Simulation summary

We ran hybrid DFT (HSE06) on CuCdGaS3 (Cm) (+3% biaxial strain in the (001) plane, other dimensions held) and found that its calculated band gap is 1.24 eV. When Au3SiF7 (Cm) is calculated with DFT (r2SCAN), the effective mass of electrons is 1.51 mₑ.